Computed values

La2MgNiO6 (R-3); r2SCAN+U; linear pressure coefficient of E_g 12.8 meV/GPa; calculated band-gap deformation potential dE_g/d ln V -2.14 eV; calculated derivative of the smallest direct gap with respect to ln V -2.05 eV; hydrostatic bulk modulus 168 GPa
PdAlCrO6 (P42nm); r2SCAN; linear pressure coefficient of E_g 1.1 meV/GPa; calculated band-gap deformation potential dE_g/d ln V -0.25 eV; calculated derivative of the smallest direct gap with respect to ln V -0.25 eV; slope of ln(magnetic moment) vs. ln(volume) 1.58; hydrostatic bulk modulus 238 GPa
C16H38Br2N2O2 (P-1); r2SCAN+rVV10; linear pressure coefficient of E_g 250 meV/GPa; calculated band-gap deformation potential dE_g/d ln V -3.30 eV; calculated derivative of the smallest direct gap with respect to ln V -3.88 eV; hydrostatic bulk modulus 13.2 GPa
CuInTeS (Cc); r2SCAN+rVV10; linear pressure coefficient of E_g 52.7 meV/GPa; calculated band-gap deformation potential dE_g/d ln V -3.32 eV; calculated derivative of the smallest direct gap with respect to ln V -3.32 eV; hydrostatic bulk modulus 62.9 GPa
AgCd2GaSe4 (Cm); r2SCAN+rVV10; linear pressure coefficient of E_g 29.7 meV/GPa; calculated band-gap deformation potential dE_g/d ln V -1.51 eV; calculated derivative of the smallest direct gap with respect to ln V -1.51 eV; hydrostatic bulk modulus 50.9 GPa
TlF (P4/nmm); r2SCAN+rVV10; linear pressure coefficient of E_g -114 meV/GPa; calculated band-gap deformation potential dE_g/d ln V 2.78 eV; calculated derivative of the smallest direct gap with respect to ln V 2.01 eV; hydrostatic bulk modulus 24.3 GPa; vs observed: TlF (Pbcm): bulk modulus = 19.1 GPa
SrMgF4 (Cmcm); r2SCAN; linear pressure coefficient of E_g 124 meV/GPa; calculated band-gap deformation potential dE_g/d ln V -6.58 eV; calculated derivative of the smallest direct gap with respect to ln V -6.89 eV; hydrostatic bulk modulus 53.2 GPa
CoPtSbO6 (P42nm); r2SCAN+U; linear pressure coefficient of E_g 7.7 meV/GPa; calculated band-gap deformation potential dE_g/d ln V -1.76 eV; calculated derivative of the smallest direct gap with respect to ln V -1.78 eV; slope of ln(magnetic moment) vs. ln(volume) 0.02; hydrostatic bulk modulus 227 GPa
Bi4GeTe6S (P-3m1); r2SCAN+rVV10; linear pressure coefficient of E_g -72.5 meV/GPa; calculated band-gap deformation potential dE_g/d ln V 2.15 eV; calculated derivative of the smallest direct gap with respect to ln V 2.15 eV; hydrostatic bulk modulus 29.7 GPa
C13H10BrNO2 (P-1); r2SCAN+rVV10; linear pressure coefficient of E_g -99.3 meV/GPa; calculated band-gap deformation potential dE_g/d ln V 1.17 eV; calculated derivative of the smallest direct gap with respect to ln V 1.11 eV; hydrostatic bulk modulus 11.8 GPa
Ba3S4I2 (C2/c); r2SCAN+rVV10; linear pressure coefficient of E_g 1.8 meV/GPa; calculated band-gap deformation potential dE_g/d ln V -0.06 eV; calculated derivative of the smallest direct gap with respect to ln V -0.47 eV; hydrostatic bulk modulus 33.6 GPa
K2HfF6 (Fm-3m); r2SCAN; linear pressure coefficient of E_g 202 meV/GPa; calculated band-gap deformation potential dE_g/d ln V -3.61 eV; calculated derivative of the smallest direct gap with respect to ln V -3.61 eV; hydrostatic bulk modulus 17.9 GPa
trigonal KLiSO4; r2SCAN; linear pressure coefficient of E_g 85.9 meV/GPa; calculated band-gap deformation potential dE_g/d ln V -3.39 eV; calculated derivative of the smallest direct gap with respect to ln V -3.39 eV; hydrostatic bulk modulus 39.5 GPa
α-AgVO3; r2SCAN; linear pressure coefficient of E_g -39.6 meV/GPa; calculated band-gap deformation potential dE_g/d ln V 1.41 eV; calculated derivative of the smallest direct gap with respect to ln V 2.27 eV; hydrostatic bulk modulus 35.6 GPa
Ba3V2O7 (I4/mmm); r2SCAN+U; linear pressure coefficient of E_g -26.0 meV/GPa; calculated band-gap deformation potential dE_g/d ln V 3.01 eV; calculated derivative of the smallest direct gap with respect to ln V 2.50 eV; slope of ln(magnetic moment) vs. ln(volume) 0.52; hydrostatic bulk modulus 116 GPa
K5La4Si4O16F (I-4); r2SCAN; linear pressure coefficient of E_g 66.4 meV/GPa; calculated band-gap deformation potential dE_g/d ln V -6.12 eV; calculated derivative of the smallest direct gap with respect to ln V -6.04 eV; hydrostatic bulk modulus 92.2 GPa
ordered MgIn0.5Al0.5F4 (C2/m); r2SCAN; linear pressure coefficient of E_g -50.1 meV/GPa; calculated band-gap deformation potential dE_g/d ln V 1.53 eV; calculated derivative of the smallest direct gap with respect to ln V 1.61 eV; hydrostatic bulk modulus 30.5 GPa
ordered CaIn0.5Ga0.5F4 (P2/m); r2SCAN; linear pressure coefficient of E_g -165 meV/GPa; calculated band-gap deformation potential dE_g/d ln V 8.37 eV; hydrostatic bulk modulus 50.6 GPa
Mn2TeS6 (C2/m); r2SCAN+rVV10; linear pressure coefficient of E_g -65.6 meV/GPa; calculated band-gap deformation potential dE_g/d ln V 1.81 eV; calculated derivative of the smallest direct gap with respect to ln V 2.42 eV; slope of ln(magnetic moment) vs. ln(volume) 0.31; hydrostatic bulk modulus 27.6 GPa
CdSeO4·H2O (P21/c); r2SCAN; linear pressure coefficient of E_g 66.4 meV/GPa; calculated band-gap deformation potential dE_g/d ln V -2.11 eV; calculated derivative of the smallest direct gap with respect to ln V -2.11 eV; hydrostatic bulk modulus 31.8 GPa
Ba6Ti5OS15 (C2221); r2SCAN; linear pressure coefficient of E_g -41.1 meV/GPa; calculated band-gap deformation potential dE_g/d ln V 2.09 eV; calculated derivative of the smallest direct gap with respect to ln V 2.09 eV; hydrostatic bulk modulus 50.9 GPa
Tl4HgBr6 (P4/mnc); r2SCAN+rVV10; linear pressure coefficient of E_g -132 meV/GPa; calculated band-gap deformation potential dE_g/d ln V 2.97 eV; calculated derivative of the smallest direct gap with respect to ln V 2.97 eV; hydrostatic bulk modulus 22.4 GPa
AgRhF4 (C2/c); r2SCAN; linear pressure coefficient of E_g -46.1 meV/GPa; calculated band-gap deformation potential dE_g/d ln V 1.54 eV; calculated derivative of the smallest direct gap with respect to ln V 1.33 eV; hydrostatic bulk modulus 33.5 GPa
NaLiGe4O9 (Pca21); r2SCAN; linear pressure coefficient of E_g 54.1 meV/GPa; calculated band-gap deformation potential dE_g/d ln V -5.28 eV; calculated derivative of the smallest direct gap with respect to ln V -5.28 eV; hydrostatic bulk modulus 97.5 GPa
ZnMnO3 (R-3); r2SCAN+U; linear pressure coefficient of E_g 14.2 meV/GPa; calculated band-gap deformation potential dE_g/d ln V -2.69 eV; calculated derivative of the smallest direct gap with respect to ln V -2.77 eV; slope of ln(magnetic moment) vs. ln(volume) 0.46; hydrostatic bulk modulus 190 GPa
Cu6WSiS8 (P63mc); r2SCAN; linear pressure coefficient of E_g -14.2 meV/GPa; calculated band-gap deformation potential dE_g/d ln V 0.97 eV; hydrostatic bulk modulus 68.0 GPa
EuBO3 (P-1); r2SCAN; linear pressure coefficient of E_g 27.9 meV/GPa; calculated band-gap deformation potential dE_g/d ln V -2.12 eV; calculated derivative of the smallest direct gap with respect to ln V -2.22 eV; slope of ln(magnetic moment) vs. ln(volume) 0.13; hydrostatic bulk modulus 75.7 GPa
Nb2O2(SO4)3 (Pna21); r2SCAN; linear pressure coefficient of E_g 41.6 meV/GPa; calculated band-gap deformation potential dE_g/d ln V -1.50 eV; calculated derivative of the smallest direct gap with respect to ln V -1.57 eV; hydrostatic bulk modulus 36.0 GPa
KNO3 phase IV; r2SCAN; linear pressure coefficient of E_g -16.9 meV/GPa; calculated band-gap deformation potential dE_g/d ln V 0.37 eV; calculated derivative of the smallest direct gap with respect to ln V 0.36 eV; hydrostatic bulk modulus 22.1 GPa
CaPO3F·2H2O (P-1); r2SCAN+rVV10; linear pressure coefficient of E_g 116 meV/GPa; calculated band-gap deformation potential dE_g/d ln V -5.07 eV; calculated derivative of the smallest direct gap with respect to ln V -5.19 eV; hydrostatic bulk modulus 43.5 GPa
BaTa4O11 (P6322); r2SCAN; linear pressure coefficient of E_g 23.5 meV/GPa; calculated band-gap deformation potential dE_g/d ln V -4.30 eV; hydrostatic bulk modulus 183 GPa
NaSrBO3 (P21/c); r2SCAN; linear pressure coefficient of E_g 63.0 meV/GPa; calculated band-gap deformation potential dE_g/d ln V -4.96 eV; calculated derivative of the smallest direct gap with respect to ln V -4.97 eV; hydrostatic bulk modulus 78.8 GPa